Computed values

Q: What does r2SCAN+rVV10 + harmonic transition-state theory on rescaled r2SCAN geometries and vibrations give for Cl interstitial migration in Ir [Fm-3m] (Cl2 atmosphere at 1 bar, treated as a dilute solid solution with no compound precipitation) (remark: not checked against measurements; the small cell strains the interstitial, raising its energy; the small cell strains the saddle, raising its energy)?
A: The log10 of the permeability in atoms/(m s) (100 °C) is -122.8, the log10 of the permeability in atoms/(m s) (400 °C) is -60.3 and the log10 of the permeability in atoms/(m s) (800 °C) is -31.3.

Task: estimate the r2SCAN+rVV10 + harmonic transition-state theory on rescaled r2SCAN geometries and vibrations result for C interstitial migration in TiAl [P4/mmm] (fastest diffusion direction, in the (001) plane, p(CH4) = p(H2) = 1 bar, assuming a dilute solution and no compound formation) (remark: not checked against measurements; run without spin, though r2SCAN would give the crystal moments; reaching this path from the most stable site may cost more; beyond the dilute limit, so only a formal value).
Answer: log10 of the permeability in atoms/(m s) (100 °C) -7.4, log10 of the permeability in atoms/(m s) (400 °C) 8.2 and log10 of the permeability in atoms/(m s) (800 °C) 15.9

Task: estimate the r2SCAN+rVV10 + harmonic transition-state theory on rescaled r2SCAN geometries and vibrations result for N interstitial migration in Zr [P63/mmc] (fastest diffusion direction, nearly isotropic, p(NH3) = p(H2) = 1 bar, assuming a dilute solution and no compound formation) (remark: the same calculation in r2SCAN missed its lab check on diffusivities; beyond the dilute limit, so only a formal value).
Answer: log10 of the permeability in atoms/(m s) (100 °C) 39.1, log10 of the permeability in atoms/(m s) (400 °C) 32.4 and log10 of the permeability in atoms/(m s) (800 °C) 29.5

Q: What does RPBE + harmonic transition-state theory give for N interstitial migration in Fe [Im-3m] (FM, p(N2) = 1 bar, dilute-solution approximation, compound formation neglected) (remark: this method missed its lab check on diffusivities)?
A: The log10 of the permeability in atoms/(m s) (100 °C) is 3.2, the log10 of the permeability in atoms/(m s) (400 °C) is 9.8 and the log10 of the permeability in atoms/(m s) (800 °C) is 13.0.

Task: estimate the PBEsol + harmonic transition-state theory on rescaled r2SCAN geometries and vibrations result for H interstitial migration in CuAl2 [I4/mcm] (tunneling neglected, along the fastest direction [001], p(H2) = 1 bar, assuming a dilute solution and no compound formation) (remark: not checked against measurements; in at least one functional the barrier is too small to resolve; rough, as the barrier is comparable to kT).
Answer: log10 of the permeability in atoms/(m s) (100 °C) 13.8, log10 of the permeability in atoms/(m s) (400 °C) 15.8 and log10 of the permeability in atoms/(m s) (800 °C) 16.8

Q: What does PBEsol + harmonic transition-state theory on rescaled RPBE geometries and vibrations give for H interstitial migration in Co [P63/mmc] (ferromagnetic, no tunneling, in the fastest direction, nearly isotropic, under 1 bar of H2, as if the solution stayed dilute and no compound formed) (remark: the same calculation in RPBE missed its lab check on activation energies)?
A: The log10 of the permeability in atoms/(m s) (400 °C) is 15.6 and the log10 of the permeability in atoms/(m s) (800 °C) is 17.0.

Task: estimate the r2SCAN+rVV10 + harmonic transition-state theory on rescaled r2SCAN geometries and vibrations result for S interstitial migration in CoAl [Pm-3m] (S2 atmosphere at 1 bar, treated as a dilute solid solution with no compound precipitation) (remark: not checked against measurements; run without spin, though r2SCAN would give the crystal moments; the small cell strains the interstitial, raising its energy; the small cell strains the saddle, raising its energy).
Answer: log10 of the permeability in atoms/(m s) (100 °C) -62.2, log10 of the permeability in atoms/(m s) (400 °C) -26.7 and log10 of the permeability in atoms/(m s) (800 °C) -10.2

Q: What does PBEsol + harmonic transition-state theory on rescaled r2SCAN geometries and vibrations give for N interstitial migration in Ti [P63/mmc] (parallel to [001] (fastest direction), N2 pressure of 1 bar, dilute-solution approximation, ignoring compound precipitation) (remark: the same calculation in r2SCAN missed its lab check on diffusivities; beyond the dilute limit, so only a formal value)?
A: The log10 of the permeability in atoms/(m s) (100 °C) is 42.6, the log10 of the permeability in atoms/(m s) (400 °C) is 31.8 and the log10 of the permeability in atoms/(m s) (800 °C) is 26.9.

Task: estimate the RPBE + harmonic transition-state theory on rescaled r2SCAN geometries and vibrations result for He interstitial migration in NiSi [Pnma] (on the way He takes a site of Si and pushes that atom out, in the fastest direction, along [010], under 1 bar of He, as if the solution stayed dilute and no compound formed) (remark: not checked against measurements).
Answer: log10 of the permeability in atoms/(m s) (100 °C) -47.4, log10 of the permeability in atoms/(m s) (400 °C) -19.0 and log10 of the permeability in atoms/(m s) (800 °C) -5.8

Q: What does r2SCAN + harmonic transition-state theory give for H interstitial migration in HfC [Fm-3m] (tunneling neglected, 1 bar H2, assuming a dilute solution and no compound formation) (remark: not checked against measurements)?
A: The log10 of the permeability in atoms/(m s) (100 °C) is -1.6, the log10 of the permeability in atoms/(m s) (400 °C) is 7.5 and the log10 of the permeability in atoms/(m s) (800 °C) is 11.8.

Task: estimate the RPBE + harmonic transition-state theory on rescaled r2SCAN geometries and vibrations result for Cl interstitial migration in Rh [Fm-3m] (Cl2 atmosphere at 1 bar, treated as a dilute solid solution with no compound precipitation) (remark: not checked against measurements; the small cell strains the interstitial, raising its energy; the small cell strains the saddle, raising its energy).
Answer: log10 of the permeability in atoms/(m s) (100 °C) -71.7, log10 of the permeability in atoms/(m s) (400 °C) -31.9 and log10 of the permeability in atoms/(m s) (800 °C) -13.4

Task: estimate the RPBE + harmonic transition-state theory on rescaled r2SCAN geometries and vibrations result for F interstitial migration in TiAlN2 [I41/amd] (in its stable configuration F displaces N and occupies its site, along [001], where diffusion is fastest, F2 pressure of 1 bar, dilute limit assumed, compound formation neglected) (remark: not checked against measurements; reaching this path from the most stable site may cost more).
Answer: log10 of the permeability in atoms/(m s) (100 °C) -23.6, log10 of the permeability in atoms/(m s) (400 °C) -5.4 and log10 of the permeability in atoms/(m s) (800 °C) 3.3